DFT results

We ran r2SCAN on tetragonal VCoNi2 (space group I4/mmm) and found that its D_calc is 8.59 g/cc and its E_coh per atom is 4.82 eV per atom. When cubic Na2LiSn (space group F-43m) is calculated with r²SCAN, harmonic, the frequency of the lowest-lying optic mode at the Brillouin-zone centre (r²SCAN, imaginary taken as negative) is 112 cm⁻¹, the highest Γ-point phonon frequency without LO-TO splitting (r2SCAN) is 234 cm⁻¹, the minimum r2SCAN phonon frequency at cell-doubling zone-boundary points (negative if imaginary) is 49 cm⁻¹, the max. imag. phonon freq. (r2SCAN, listed as negative, 0 if none) is 0 cm⁻¹, the maximum phonon frequency (r2SCAN) is 252 cm⁻¹ and the mean phonon wavenumber at the r²SCAN level is 143 cm⁻¹. We ran r2SCAN on TiFeSb (space group F-43m) and found that its magnetic moment per atom is 0.33 Bohr magnetons per atom. We ran r²SCAN+rVV10 on orthorhombic Cs2PdBi2 (space group Cmcm) and found that its magnetic moment per atom is 0.00 Bohr magnetons per atom. When KCa3SiCl3 (space group Pm-3m) is calculated with HSEsol, the theoretical bandgap is 0.88 eV. We ran r²SCAN+D4 on CH3PCl3 (space group P1) and found that its D_calc is 1.68 g/cc. When tetragonal Mg2Cd2TeS3 (space group P-4m2) is calculated with r²SCAN+rVV10, the theoretical bandgap is 1.54 eV. When orthorhombic WCoSi (space group Pnma) (spin-unpolarized) is calculated with r2SCAN, the G is 138 GPa and the modulus of elasticity is 355 GPa. We ran r²SCAN+U+rVV10 on CoTcO4 (space group Cmmm) and found that its maximum local magnetic moment is 2.49 μB and its absolute spin polarisation at the Fermi level is 100 %. We ran r²SCAN+rVV10 on cubic Gd3Au3Bi4 (space group I-43d) and found that its atomic volume is 25.8 A^3/atom. We ran r2SCAN on tetragonal CsNaH2 (space group I-42d) and found that its compression modulus is 13 GPa. When rhombohedral InSnTe (space group R-3m) is calculated with r²SCAN+rVV10, the formation enthalpy is -0.28 eV per atom. We ran r2SCAN on V4CoOsBe2 (space group Pm) and found that its D_calc is 8.42 g/cc, its E_coh per atom is 5.10 eV per atom and its density of states at the Fermi level is 0.59 per eV per atom. We ran r2SCAN on La2ZnSb4 (space group P-4m2) and found that its magnetic moment per atom is 0.00 Bohr magnetons per atom. When orthorhombic AgVOF5 (space group Imm2) is calculated with r²SCAN+rVV10, the D_calc is 4.14 g/cc, the energy above the lowest-energy combination of other phases is 108 meV atom⁻¹ and the E_coh per atom is 4.19 eV per atom. We ran r²SCAN+U on Cs4KLiFe2F12 (space group R-3m) and found that its D_calc is 4.25 g/cc and its energy above the lowest-energy combination of other phases is -1 meV atom⁻¹.